DFT results

## amorphous SiO2 with 4.1 OH per nm², O atom (in a molecule with no bond to the surface; bonded to C and Si; accepting an H bond from O; one of 2 alike) of intact adsorbed Si(nPr)(OMe)3, coverage 0.69 per nm²
r2SCAN ΔSCF on r2SCAN+rVV10 geometries results
remark: its lab check passed, but had no case like this; one small patch, and a learned potential made the glass; the surface is metastable, as it has a lower form
O 1s XPS peak position on a binding-energy scale zeroed at the adsorbate-free surface's vacuum level and calibrated with one measured line: 538.12 eV
O 1s binding energy shift relative to the substrate peak: -0.09 eV
O 1s XPS shift due to initial-state effects, measured from the substrate's own peak: -0.11 eV
O 1s XPS shift due to final-state effects, measured from the substrate's own peak: 0.02 eV